Calculated properties

O3-sodium titanium disulfide (R-3m), neutral sodium self-interstitial, pure-element reservoirs, 28-atom supercell by rev-vdW-DF2 (remark: doubtful: it includes the strain energy of another functional's geometry) => formation energy E_f 2.0 eV